First-principles data

Task: estimate the vdW-DF-cx result for MnFeCo₂Ni₄ (space group Pmm2, orthorhombic).
Answer: density of states within about 0.2 eV of the Fermi level 1.022 states/eV per atom, spin polarisation near the Fermi level -5.95 % and largest spin moment on one atom 2.968 μB

Q: What does GFN1-xTB (tight binding) give for a sheet of NbWS2Se2 (+0.75% biaxial strain in its plane)?
A: The density of states within about 0.2 eV of the Fermi level is 0.739 states/eV per atom, the energy relative to the unstrained cell is 1.204 meV/atom and the mean in-plane stress, positive in tension is 0.629 N/m.

Task: estimate the DFT-PBE result for NiCu₂Al (space group P2/m, monoclinic) (-1% biaxial strain in the (001) plane).
Answer: density of states within about 0.2 eV of the Fermi level 0.446 states/eV per atom, mean Fermi velocity 5.406 10⁵ m/s and energy relative to the unstrained cell 2.624 meV/atom

Task: estimate the DFT-PBE result for a sheet of TiPbPBr.
Answer: density of states within about 0.2 eV of the Fermi level 0.713 states/eV per atom, spin polarisation near the Fermi level 28.62 % and largest spin moment on one atom 0.399 μB